formula & symmetry & functional & correction by diffusion Monte Carlo to the cohesive energy [eV per atom] \\
\hline
α-magnesium hydride & - & diffusion Monte Carlo on cohesion (with LDA's fixed nodes, against r2SCAN) & -0.02 \\
yttrium borate (YBO3) & #62 & diffusion Monte Carlo on cohesion (with LDA's fixed nodes, against r2SCAN) & 0.10 \\
wurtzite BeSe & P63mc & diffusion Monte Carlo on cohesion (with LDA's fixed nodes, against r2SCAN) & -0.13 \\
strontium scandate (SrSc2O4) & #63 & diffusion Monte Carlo on cohesion (with LDA's fixed nodes, against r2SCAN) & -0.04 \\
Sc2S3 & R-3c & diffusion Monte Carlo on cohesion (with LDA's fixed nodes, against r2SCAN) & -0.18 \\
magnesium heptaboride (MgB7) & #38 & diffusion Monte Carlo on cohesion (with LDA's fixed nodes, against r2SCAN) & -0.19 \\
KNaBaMgI6 & #9 & diffusion Monte Carlo on cohesion (with LDA's fixed nodes, against r2SCAN) & 0.06 \\
Si2ON2 & Cmc21 & diffusion Monte Carlo on cohesion (with LDA's fixed nodes, against r2SCAN+rVV10) & -0.06 \\
TeClF3 & P41 & diffusion Monte Carlo on cohesion (with LDA's fixed nodes, against r2SCAN+rVV10) & -0.41 \\
SrBeO2 & #122 & diffusion Monte Carlo on cohesion (with LDA's fixed nodes, against r2SCAN) & -0.14 \\
BeAlAsTe & #160 & diffusion Monte Carlo on cohesion (with LDA's fixed nodes, against r2SCAN+rVV10) & -0.22 \\
Mg2AsBr & #122 & diffusion Monte Carlo on cohesion (with LDA's fixed nodes, against r2SCAN) & -0.05 \\
BaSrI4 & P21/m & diffusion Monte Carlo on cohesion (with LDA's fixed nodes, against r2SCAN) & 0.18 \\
CaC2 & I4/mmm & diffusion Monte Carlo on cohesion (with LDA's fixed nodes, against r2SCAN) & -0.04 \\
chlorine pentafluoride (ClF5) & #36 & diffusion Monte Carlo on cohesion (with LDA's fixed nodes, against r2SCAN) & -0.30 \\
α-beryllium nitride & - & diffusion Monte Carlo on cohesion (with LDA's fixed nodes, against r2SCAN) & -0.24 \\
MgZr(BO3)2 & #148 & diffusion Monte Carlo on cohesion (with LDA's fixed nodes, against r2SCAN) & 0.02 \\